| crystal | space group | theory | result |
|---|---|---|---|
| Eu2ScMoO6 | P21/c, #14 | r²SCAN+U | average net Bader charge per Eu atom 1.86 e; average net Bader charge per Sc atom 2.07 e; average net Bader charge per Mo atom 2.32 e; average net Bader charge per O atom -1.35 e |
| KV5Se8 | Cm, #8 | r²SCAN | average net Bader charge per K atom 0.84 e; average net Bader charge per V atom 1.37 e; average net Bader charge per Se atom -0.96 e |
| ordered Ba0.5Sr0.5Fe2O4 | Imm2, #44 | r²SCAN+U | average net Bader charge per Ba atom 1.65 e; average net Bader charge per Sr atom 1.65 e; average net Bader charge per Fe atom 1.77 e; average net Bader charge per O atom -1.30 e |
| Ba2RhPt3Sn4 | P-4m2 | r²SCAN | average net Bader charge per Ba atom 1.31 e; average net Bader charge per Rh atom -0.71 e; average net Bader charge per Pt atom -1.26 e; average net Bader charge per Sn atom 0.47 e |
| Ba2Pd5Au5 | Pmmm, #47 | r²SCAN | average net Bader charge per Ba atom 1.39 e; average net Bader charge per Pd atom -0.19 e; average net Bader charge per Au atom -0.36 e |
| SrAgPuS3 | Cmcm, #63 | r²SCAN | average net Bader charge per Ag atom 0.22 e; average net Bader charge per Sr atom 1.57 e; average net Bader charge per Pu atom 1.80 e; average net Bader charge per S atom -1.20 e |
| CsNa2I3 | Immm, #71 | r²SCAN+rVV10 | average net Bader charge per Cs atom 0.83 e; average net Bader charge per Na atom 0.86 e; average net Bader charge per I atom -0.85 e |
| La2CuTiSe5 | Cmc21 | r²SCAN | average net Bader charge per La atom 1.83 e; average net Bader charge per Cu atom 0.36 e; average net Bader charge per Ti atom 1.57 e; average net Bader charge per Se atom -1.12 e |
| ScRh3O6 | Cmmm, #65 | r²SCAN | average net Bader charge per Sc atom 2.13 e; average net Bader charge per Rh atom 1.36 e; average net Bader charge per O atom -1.03 e |
| Sr3O2I2 | C2/m, #12 | r²SCAN+rVV10 | average net Bader charge per Sr atom 1.54 e; average net Bader charge per O atom -1.50 e; average net Bader charge per I atom -0.81 e |
| BaCu | R-3m, #166 | r²SCAN+rVV10 | average net Bader charge per Ba atom 0.74 e; average net Bader charge per Cu atom -0.74 e |
| Ga3ThBr7 | Cm, #8 | r²SCAN+rVV10 | average net Bader charge per Ga atom 0.69 e; average net Bader charge per Th atom 2.44 e; average net Bader charge per Br atom -0.65 e |
| BaAu4SnSb2 | P4/mmm, #123 | r²SCAN+rVV10 | average net Bader charge per Ba atom 1.35 e; average net Bader charge per Au atom -0.58 e; average net Bader charge per Sn atom 0.76 e; average net Bader charge per Sb atom 0.11 e |
| Pd12Au3In | P4/mmm, #123 | r²SCAN | average net Bader charge per Pd atom -0.03 e; average net Bader charge per Au atom -0.16 e; average net Bader charge per In atom 0.88 e |
| Ca2CrTa2O8 | P-1, #2 | r²SCAN+U | average net Bader charge per Ca atom 1.59 e; average net Bader charge per Cr atom 1.52 e; average net Bader charge per Ta atom 2.96 e; average net Bader charge per O atom -1.33 e |
| Cs3Ca2HgF9 | P-3m1, #164 | r²SCAN | average net Bader charge per Cs atom 0.91 e; average net Bader charge per Ca atom 1.67 e; average net Bader charge per Hg atom 1.31 e; average net Bader charge per F atom -0.82 e |